Computed values

According to PET-OMAD-S (machine-learned potential), In substituting for Ge (site 3 of 3) in Ge5Si3 (space group P-4m2) (1 in 20) has a substitution energy of 0.69 eV.
According to PBEsol, In substituting for Sc in B1 scandium monosulfide (1-in-27 replacement) has a substitution energy of 4.00 eV.
According to r2SCAN, vanadium substituting for Cr (site 1 of 3) in Cr5TlSe8 (space group P-1, no. 2) (1-in-10 replacement) has a substitution energy of -0.23 eV.
At the GAM level, Sn substituting for Cd in cubic cadmium selenide (space group F-43m, no. 216) (1-in-16 replacement) (remark: doubtful: it includes the strain energy of another functional's geometry) shows a substitution energy of 0.79 eV.
At the BLYP level, Fe substituting for Au (4-fold site) in Au3Ni3Te8 (space group R-3m, no. 166) (1-in-6 replacement) (remark: doubtful: it includes the strain energy of another functional's geometry) shows a substitution energy of -0.04 eV.
At the HSE06 level, B substituting for Si (next to 1 Ge, 2 Si and 1 Sn) in Si4Ge3Sn (space group Cmm2) (1 in 16) (remark: doubtful: it includes the strain energy of another functional's geometry) shows a substitution energy of 1.07 eV.
According to PBEsol, Pt substituting for Pd in PdTiTe4 (space group P-3m1, no. 164) (1-in-4 replacement) (remark: doubtful: it includes the strain energy of another functional's geometry) has a substitution energy of -0.22 eV.
According to rev-vdW-DF2, Fe substituting for Si in trimanganese silicide (Mn3Si) (space group Fm-3m, no. 225) (1-in-8 replacement) (remark: doubtful: it includes the strain energy of another functional's geometry) has a substitution energy of 2.32 eV.